{"formula": "orthorhombic ordered Ta0.5Nb0.5P", "sg": "Pmm2", "xc": "DFT-PBEsol", "lowest zone-center optical phonon frequency (negative if imaginary) [cm^-1]": 82.53}
{"formula": "monoclinic ordered ZnS0.25Se0.25Te0.5", "sg": "Cm", "xc": "Stillinger-Weber (force field)", "lowest zone-center optical phonon frequency (negative if imaginary) [cm^-1]": 73.36}
{"formula": "HfTa2C3", "sg": "I4/mmm", "xc": "MACE-MPA-0 (machine-learned potential)", "lowest zone-center optical phonon frequency (negative if imaginary) [cm^-1]": 125.6}
{"formula": "monoclinic Hf2V2CN3", "sg": "C2/m", "xc": "DFT-PBEsol", "lowest zone-center optical phonon frequency (negative if imaginary) [cm^-1]": 141.9}
{"formula": "monoclinic MgPt2Al", "sg": "P2_1", "xc": "PET-OMat-S (machine-learned potential)", "lowest zone-center optical phonon frequency (negative if imaginary) [cm^-1]": 74.80}
{"formula": "hexagonal AuCuSn2", "sg": "P-6m2", "xc": "DFT-PBEsol", "lowest zone-center optical phonon frequency (negative if imaginary) [cm^-1]": 49.15}
{"formula": "tetragonal Sr2SnBiP2", "sg": "P4mm", "xc": "DFT-r2SCAN", "lowest zone-center optical phonon frequency (negative if imaginary) [cm^-1]": 27.94}
{"formula": "orthorhombic CoPt", "sg": "Pmma", "xc": "DFT-PBEsol", "lowest zone-center optical phonon frequency (negative if imaginary) [cm^-1]": 73.19}
{"formula": "trigonal ordered InP0.5Sb0.5", "sg": "P3m1", "xc": "DFT-PBE", "lowest zone-center optical phonon frequency (negative if imaginary) [cm^-1]": 35.32}
{"formula": "rhombohedral CoPtSi4", "sg": "R-3m", "xc": "SevenNet-l3i5 (machine-learned potential)", "lowest zone-center optical phonon frequency (negative if imaginary) [cm^-1]": 73.72}
{"formula": "monoclinic ordered Sc0.6In0.4N", "sg": "C2/m", "xc": "DFT-PBEsol", "lowest zone-center optical phonon frequency (negative if imaginary) [cm^-1]": 130.5}
{"formula": "monoclinic Cd2HgCl6", "sg": "C2/m", "xc": "PBE+D3(BJ)", "lowest zone-center optical phonon frequency (negative if imaginary) [cm^-1]": 29.39}
{"formula": "Zr4CuHg", "sg": "P4/mmm", "xc": "DFT-PBE", "lowest zone-center optical phonon frequency (negative if imaginary) [cm^-1]": 59.96}
{"formula": "Zr5C2N3", "sg": "C2/m", "xc": "PET-MAD-S 1.6 (machine-learned potential)", "lowest zone-center optical phonon frequency (negative if imaginary) [cm^-1]": 168.3}
{"formula": "trigonal ordered Ga0.5Al0.5Bi", "sg": "P3m1", "xc": "SevenNet-l3i5 (machine-learned potential)", "lowest zone-center optical phonon frequency (negative if imaginary) [cm^-1]": 31.10}
{"formula": "HfZr3", "sg": "P-6m2", "xc": "SevenNet-0 (machine-learned potential)", "lowest zone-center optical phonon frequency (negative if imaginary) [cm^-1]": 40.23}
{"formula": "monoclinic Ta4WTiC6", "sg": "C2/m", "xc": "SevenNet-0 (machine-learned potential)", "lowest zone-center optical phonon frequency (negative if imaginary) [cm^-1]": 63.68}
{"formula": "monoclinic ordered RuGe0.5Si0.5", "sg": "P2_1", "xc": "MACE-MPA-0 (machine-learned potential)", "lowest zone-center optical phonon frequency (negative if imaginary) [cm^-1]": 122.1}
{"formula": "orthorhombic Ni2GaAs", "sg": "Pmc2_1", "xc": "DFT-PBEsol", "lowest zone-center optical phonon frequency (negative if imaginary) [cm^-1]": 94.89}
{"formula": "MgSn3O4", "sg": "Pmm2", "xc": "SevenNet-l3i5+D3(BJ) (machine-learned potential)", "lowest zone-center optical phonon frequency (negative if imaginary) [cm^-1]": 77.69}
{"formula": "orthorhombic Bi2PCl2I", "sg": "Pmn2_1", "xc": "DFT (LDA)", "lowest zone-center optical phonon frequency (negative if imaginary) [cm^-1]": 27.33}
{"formula": "monoclinic Sn2ZnO3", "sg": "P2_1/m", "xc": "PBE+D3(BJ)", "lowest zone-center optical phonon frequency (negative if imaginary) [cm^-1]": 46.80}
{"formula": "rhombohedral ZnGePAs", "sg": "R3m", "xc": "PET-MAD-S 1.6 (machine-learned potential)", "lowest zone-center optical phonon frequency (negative if imaginary) [cm^-1]": 73.40}
{"formula": "trigonal HfZrSnSe6", "sg": "P312", "xc": "PET-OMat-S+D3(BJ) (machine-learned potential)", "lowest zone-center optical phonon frequency (negative if imaginary) [cm^-1]": 40.92}